DFT results

- trigonal CsYFe$_2$O$_8$ (P$\bar{3}$m1): r2SCAN+U magnetization M 0.00 μ_B/atom
- orthorhombic Na$_2$Be$_5$As$_4$ (Imm2): DFT (PBE) magnetization M 0.00 μ_B/atom
- monoclinic Li$_2$Co$_2$GeS$_5$ (C2): DFT (PBEsol) magnetization M 0.00 μ_B/atom
- RbI2Br (P213): r2SCAN+rVV10 magnetization M 0.00 μ_B/atom
- rhombohedral BaGeF$_6$ (R$\bar{3}$m): r2SCAN+rVV10 magnetization M 0.00 μ_B/atom
- monoclinic Hg$_3$IBr$_5$ (Cc): r2SCAN+rVV10 magnetization M 0.00 μ_B/atom
- Eu2SiSe4 (P21): r2SCAN+rVV10 magnetization M 2.00 μ_B/atom
- BaSr2UO6 (Pc): r2SCAN meta-GGA magnetization M 0.00 μ_B/atom
- orthorhombic TiBrCl$_2$ (Cmcm): r2SCAN+U+rVV10 magnetization M 0.00 μ_B/atom
- HfCoB (Pnma): DFT (PBE) magnetization M 0.00 μ_B/atom
- triclinic Ca$_2$Fe$_3$O$_8$ (P$\bar{1}$): r2SCAN+U magnetization M 0.00 μ_B/atom
- NiFe3O6 (Cm): r2SCAN+U magnetization M 0.20 μ_B/atom